DFT results

HN(CH3)2 adsorbed on Cu(111) / r2SCAN+rVV10//rev-vdW-DF2 (remark: the same calculation in rev-vdW-DF2 missed its lab check on binding energies) / free energy of adsorption with harmonic vibrational contributions at 200 °C and 10 Pa 0.20 eV / free energy of adsorption with harmonic vibrational contributions at 300 °C and 10 Pa 0.44 eV / free energy of adsorption with harmonic vibrational contributions at 400 °C and 10 Pa 0.69 eV
a-SiO2 with a surface OH coverage of 4.1 per nm², inhibitor layer of pyrrole (bound by pyrrole + OH* → C4H4N* + H2O), lateral cell area: 1.45 nm² / ωB97M-V//r2SCAN+rVV10 (remark: r2SCAN+rVV10 missed its lab check on layers' densities and losses; one patch of a glass that a learned potential made; the full layer is unfavourable at 200 °C and 100 Pa; the slab has a lower form; this layer may not form) / coverage-dependent reaction energy per added molecule (2.1 to 2.8 molecules per nm²) 0.68 eV / coverage-dependent reaction energy per added molecule (2.8 to 3.4 molecules per nm²) 1.08 eV
the 180° domain wall on (10-10) in wurtzite Al0.667Mg0.167Hf0.167N, the zigzag inversion boundary IDB*, one random arrangement of 216 sites / r2SCAN+rVV10 / single-domain lattice parameter a 3.244 Å / c_single-domain 4.996 Å
bare Ru(0001), reaction Ru(EtCp)2 → C14H17Ru* + H* (by C-H scission; Ru(EtCp)2 = bis(ethylcyclopentadienyl)ruthenium) at a full inhibitor layer of pyridine (bound by pyridine → pyridine*; 2.5 per nm²), less one molecule per cell,, 1.57 nm² cell, gas at 10 Pa / transition-state theory on r2SCAN+rVV10 (remark: not checked against measurements; with estimated vibrations) / Arrhenius activation energy for reaction from the adsorbed state (250 °C) 0.99 eV / log10 of the pre-exponential factor for the reaction from the adsorbed state in s⁻¹ at 250 °C 12.8 / log10 of the surface reaction rate constant relative to the adsorbed state, k in s⁻¹, T = 250 °C 3.3 / log10(k_rev/s⁻¹) at 250 °C 9.4 / log10 of the reaction probability at 250 °C -3.8
baddeleyite (zirconium(IV) oxide), boron at the zirconium position (B_Zr), q = -1, B relaxed into a vacancy–B_i-like complex, phonon–electron scattering omitted, n_def = 1 × 10^20 cm^-3, directional avg. / r2SCAN + T-matrix and Boltzmann transport (remark: this method missed its lab check on dopants that give free carriers; the defect's scattering is probably a little low; the host's anharmonic force constants fit less well than usual) / k_L (T = 300 K, boundary scattering length 20 nm) 4.33 W/(m·K) / k_L (T = 300 K, boundary scattering length 100 nm) 5.99 W/(m·K) / k_L (T = 300 K, boundary scattering length 1000 nm) 7.69 W/(m·K)
GaAs(110), with one OH on each top Ga and one H on each top As, etch step *AsH + HF(g) → F (on 1 Ga) + *AsH-H (HF splitting its H-F bond), lateral cell area of 1.35 nm² / HSE06-D3(BJ)//r2SCAN+rVV10 (remark: not checked against measurements; a higher saddle may lie on the way; the surface is metastable, as it has a lower form) / E(TS) − E(adsorbed state) 1.76 eV / transition-state energy relative to the separated reactants 0.92 eV / reverse barrier 0.71 eV
Cu4Hf3Si4 (Immm), relaxed using the r2SCAN functional, a the shortest axis and c the longest / HSE06 + Boltzmann transport with a constant mean free path (remark: not checked against measurements) / orbital contribution to the transverse MR ratio (3-axis avg., B·λ = 100 T·nm) 1.6 % / orbital contribution to the transverse MR ratio (3-axis avg., B·λ = 1000 T·nm) 47 % / longitudinal orbital magnetoresistance Δρ/ρ at Bℓ = 100 T nm, averaged over three axes 0.92 % / longitudinal orbital magnetoresistance Δρ/ρ at Bℓ = 1000 T nm, averaged over three axes 19 %
gas-phase dissociative ionization e⁻ + ScH(vinyl)2 → Sc(vinyl)2 + H⁺ + 2 e⁻ / ωB97M-V//ωB97X-D3(BJ) (remark: not checked against measurements) / thermochemical onset at 0 K 16.66 eV
Si–O bond cleavage in SiF3-OSi(OH)F2 (a cluster model of SiO2) by F⁻ in aqueous solution, associative pathway, 3 additional explicit waters, etchant concentration 1 mol/L / PBE0-D3(BJ)/SMD//B3LYP-D4 (remark: this method missed its lab check; no saddle was found, so a constrained structure stands in for it) / Gibbs free energy of the first transition state (Si-O bond formation and 2 H transfers) relative to the separated reactants at 25 °C 9.9 kJ/mol
Sb⁻ + NH2 channel in DEA to Sb(NH2) in the gas phase / r2SCAN-D4//ωB97X-D3(BJ) (remark: not checked against measurements; a ground state's spin is unsure) / thermochemical onset at 0 K 1.22 eV
gaseous CoS⁺, quintet, cation of: cobalt monosulfide / PBE0-D3(BJ)//ωB97X-D3(BJ) (remark: the triplet is spin-contaminated, so the true gap may differ much) / E(triplet) − E(quintet) 0.37 eV
gaseous MnOF, name: fluorooxomanganese / binary-encounter-Bethe (BEB) theory on Hartree-Fock orbitals with an ωB97M-V threshold (remark: not checked against measurements; its ionization threshold is unsure; Hartree-Fock's electronic state may differ from DFT's; spin-contaminated) / electron-impact TICS at 12 eV 0.0862 Å² / electron-impact TICS at 15 eV 0.307 Å² / electron-impact TICS at 20 eV 1.18 Å² / electron-impact TICS at 30 eV 2.76 Å² / electron-impact TICS at 50 eV 4.39 Å² / electron-impact TICS at 70 eV 5.05 Å²